First-principles data

We ran scalar-relativistic r²SCAN on a free neutral Ni atom (lowest spin-unrestricted state found) (remark: depends on how its open shell is filled) and found that its highest occupied orbital energy is -5.01 eV.
When an isolated pair of neutral Se and Cd atoms (lowest electronic state found) is calculated with scalar-relativistic r²SCAN, the E(HOMO) at a distance of 2.2 Å is -5.43 eV and the E(HOMO) at a distance of 2.4 Å is -5.25 eV.
When the strontium–osmium neutral-atom pair in isolation (lowest electronic state found) is calculated with scalar-relativistic r²SCAN, the E(HOMO) at a distance of 0.35 Å is -3.31 eV, the E(HOMO) at a distance of 0.4 Å is -3.77 eV, the E(HOMO) at a distance of 0.45 Å is -3.81 eV, the E(HOMO) at a distance of 0.5 Å is -4.10 eV, the E(HOMO) at a distance of 0.6 Å is -3.63 eV and the E(HOMO) at a distance of 0.7 Å is -3.71 eV.
We ran scalar-relativistic r²SCAN on the sodium–platinum neutral-atom pair in isolation (lowest electronic state found) and found that its E(HOMO) at a distance of 2 Å is -4.61 eV and its E(HOMO) at a distance of 2.2 Å is -4.39 eV.